First-principles data

When YOs2Si2 (I4/mmm) is calculated with r2SCAN+SOC, the average DOS within approximately ±0.2 eV of the Fermi level is 0.558 states/eV per atom.
When a Ti₂Mo₆Al(110) slab (#12) (t_film = 8.3 Å) is calculated with r2SCAN, the average DOS within approximately ±0.2 eV of the Fermi level is 0.949 states/eV per atom.
When a Pt₈PdAl₂(100) slab (#12) (t_film = 13.3 Å) is calculated with HSE06, the average DOS within approximately ±0.2 eV of the Fermi level is 0.447 states/eV per atom.
We ran HISS on a Zr₆N₅(110) slab (#12) (t_film = 13.9 Å) and found that its average DOS within approximately ±0.2 eV of the Fermi level is 0.344 states/eV per atom.
When Fe5As (Cmmm) is calculated with HSE06, the average DOS within approximately ±0.2 eV of the Fermi level is 0.353 states/eV per atom, the spin polarization near the Fermi level is -37.42 % and the maximum atom-resolved spin moment is 2.963 Bohr magnetons.
When a TaNi₄Ga(010) slab (#12) (t_film = 15.5 Å) is calculated with r2SCAN+rVV10, the average DOS within approximately ±0.2 eV of the Fermi level is 0.634 states/eV per atom.
When an ordered InP₀.₅Sb₀.₅(010) slab (#11) (t_film = 11.0 Å) is calculated with WC, the average DOS within approximately ±0.2 eV of the Fermi level is 0.416 states/eV per atom.
When a Ti₄Nb₂Mo(001) slab (#2) (t_film = 6.0 Å) is calculated with HLE17, the average DOS within approximately ±0.2 eV of the Fermi level is 1.391 states/eV per atom.
When Rh₂NiGe (#225) is calculated with HISS (remark: doubtful: the cells may be in different spin or electronic states, so their differences needn't come from the stated change), the average DOS within approximately ±0.2 eV of the Fermi level is 0.912 states/eV per atom, the spin polarization near the Fermi level is -85.50 % and the maximum atom-resolved spin moment is 1.085 Bohr magnetons.
We ran SOGGA on a Pd₃Sn(100) slab (#139) (t_film = 4.1 Å) and found that its average DOS within approximately ±0.2 eV of the Fermi level is 0.581 states/eV per atom.
We ran PBEsol on a (110) film of RhPdZnGa (about 8 Å thick, with Sn for the outermost Ga) and found that its average DOS within approximately ±0.2 eV of the Fermi level is 0.302 states/eV per atom.
We ran PBEsol on a TiMo₂RuN₄(11-20) slab (#164) (t_film = 7.1 Å) (remark: doubtful: the average over energy may be far from the value at the Fermi level itself, and can even change the other way) and found that its average DOS within approximately ±0.2 eV of the Fermi level is 0.655 states/eV per atom.